Calculations on tetragonal La2Rh4Sb3Ti (P-4m2) with DFT (r2SCAN) yield a shortest Rh–Sb bond length of 2.60 angstrom, a shortest Ti–Rh bond length of 2.60 angstrom and a shortest La–Sb bond length of 3.36 angstrom.

With DFT (r2SCAN), we obtain for orthorhombic Ir6Mg5Sn (Cmmm) a shortest Mg–Ir bond length of 2.67 angstrom and a shortest Ir–Sn bond length of 2.70 angstrom.

Calculations on monoclinic Au2Cu5 (C2/m) with DFT (r2SCAN) yield a d_NN(Cu–Cu) of 2.61 angstrom and a shortest Cu–Au bond length of 2.63 angstrom.

With DFT (r2SCAN), we obtain for ScMo2O7F (P2/c) a shortest Mo–O bond length of 1.71 angstrom and a shortest Sc–F bond length of 2.03 angstrom.

With r2SCAN+rVV10, we obtain for Cs2SeBr6 (Fm-3m) a shortest Se–Br bond length of 2.59 angstrom and a shortest Cs–Br bond length of 3.78 angstrom.

Calculations on monoclinic Cu3MnS2Se2 (C2) with DFT (r2SCAN) yield a shortest Cu–S bond length of 2.25 angstrom, a shortest Mn–S bond length of 2.28 angstrom and a shortest Cu–Se bond length of 2.39 angstrom.

With DFT (r2SCAN), we obtain for Pd12Sn3Te (P4/mmm) a d_NN(Pd–Pd) of 2.81 angstrom, a shortest Pd–Sn bond length of 2.82 angstrom and a shortest Pd–Te bond length of 2.84 angstrom.

With DFT (r2SCAN), we obtain for orthorhombic B2OsW2 (Pnnm) a d_NN(B–B) of 1.86 angstrom, a shortest Os–B bond length of 2.18 angstrom and a shortest W–B bond length of 2.29 angstrom.

With r2SCAN+rVV10, we obtain for monoclinic Br2Cl3Cs6H (C2/m) a shortest Cs–H bond length of 3.35 angstrom, a shortest Cs–Cl bond length of 3.42 angstrom and a shortest Cs–Br bond length of 3.54 angstrom.

With r2SCAN+U+rVV10, we obtain for triclinic Br6CrIn2Sr (P-1) a shortest Cr–Br bond length of 2.54 angstrom, a shortest Sr–Br bond length of 3.00 angstrom and a shortest In–Br bond length of 3.16 angstrom.

Calculations on monoclinic Ga2Hf3Zn4 (C2/m) with DFT (r2SCAN) yield a d_NN(Zn–Zn) of 2.42 angstrom, a shortest Zn–Ga bond length of 2.47 angstrom and a shortest Hf–Zn bond length of 2.89 angstrom.

Calculations on trigonal Br6CsMnTm (P312) with r2SCAN+U+rVV10 yield a shortest Mn–Br bond length of 2.70 angstrom, a shortest Tm–Br bond length of 2.75 angstrom and a shortest Cs–Br bond length of 3.56 angstrom.